Computed values

PBE0-D3(BJ) predicts that the gas-phase reaction InEt2(hmds) → InEt2 + hmds (hmds: bis(trimethylsilyl)amido) has a R(In-N_LG) in the reactant, LG = leaving group of 2.107 angstrom, a total Mayer-Wiberg bond order to the leaving ligand of 0.67, a reciprocal of the compliance constant of the bond that breaks of 196 N/m, a q_Bader(LG), reactant (LG = leaving group) of -0.63 e and a vertical electronic dissociation energy (unrelaxed fragments) of 373 kJ mol⁻¹.
PBE0-D3(BJ) predicts that the gas-phase reaction InCl3(NHMe2) → InCl3 + HNMe2 has a R(In-N_LG) in the reactant, LG = leaving group of 2.271 angstrom, a total Mayer-Wiberg bond order to the leaving ligand of 0.39, a reciprocal of the compliance constant of the bond that breaks of 111 N/m, a q_Bader(LG), reactant (LG = leaving group) of 0.16 e and a vertical electronic dissociation energy (unrelaxed fragments) of 170 kJ mol⁻¹.
PBE0-D3(BJ) gives the gas-phase reaction InF3(NH3) → InF3 + NH3 a R(In-N_LG) in the reactant, LG = leaving group of 2.264 angstrom, a total Mayer-Wiberg bond order to the leaving ligand of 0.39, a reciprocal of the compliance constant of the bond that breaks of 110 N/m, a q_Bader(LG), reactant (LG = leaving group) of 0.17 e and a vertical electronic dissociation energy (unrelaxed fragments) of 158 kJ mol⁻¹.
PBE0-D3(BJ) predicts that the gas-phase reaction InCl(NH2)2 → InCl(NH2) + NH2 has a R(In-N_LG) in the reactant, LG = leaving group of 2.010 angstrom, a total Mayer-Wiberg bond order to the leaving ligand of 0.93, a reciprocal of the compliance constant of the bond that breaks of 253 N/m, a q_Bader(LG), reactant (LG = leaving group) of -0.49 e and a vertical electronic dissociation energy (unrelaxed fragments) of 300 kJ mol⁻¹.
PBE0-D3(BJ) gives the gas-phase reaction In(guan) → In + guan (guan: N,N'-diisopropyl-2-dimethylamidoguanidinato) a R(In-N_LG) in the reactant, LG = leaving group of 2.314 angstrom, a total Mayer-Wiberg bond order to the leaving ligand of 0.97, a q_Bader(LG), reactant (LG = leaving group) of -0.63 e and a vertical electronic dissociation energy (unrelaxed fragments) of 396 kJ mol⁻¹.
PBE0-D3(BJ) gives the gas-phase reaction InMe2(hmds) → InMe2 + hmds (hmds: bis(trimethylsilyl)amido) a R(In-N_LG) in the reactant, LG = leaving group of 2.087 angstrom, a total Mayer-Wiberg bond order to the leaving ligand of 0.73, a reciprocal of the compliance constant of the bond that breaks of 211 N/m, a q_Bader(LG), reactant (LG = leaving group) of -0.62 e and a vertical electronic dissociation energy (unrelaxed fragments) of 361 kJ mol⁻¹.
PBE0-D3(BJ) predicts that the gas-phase reaction InBr3(NH3) → InBr3 + NH3 has a R(In-N_LG) in the reactant, LG = leaving group of 2.295 angstrom, a total Mayer-Wiberg bond order to the leaving ligand of 0.38, a reciprocal of the compliance constant of the bond that breaks of 95 N/m, a q_Bader(LG), reactant (LG = leaving group) of 0.14 e and a vertical electronic dissociation energy (unrelaxed fragments) of 132 kJ mol⁻¹.